Ba3ScBi3 (P21/c), (010) surface, Bi termination above Ba, half a plane of Ba, half a plane of Ba and ScBi2 by r2SCAN+rVV10 → specific surface energy 0.69 J m-2
Ca2Ni3 (Cmce), (001) surface, half a plane of Ni termination above Ca by r²SCAN → specific surface energy 1.35 J m-2
Ca7In3O2 (Cmmm), (110) surface, half a plane of Ca termination above CaO, Ca and In by r²SCAN → specific surface energy 0.85 J m-2
LaPd2Ge (Pnma), (010) surface, Pd termination above LaGe by r²SCAN → specific surface energy 1.25 J m-2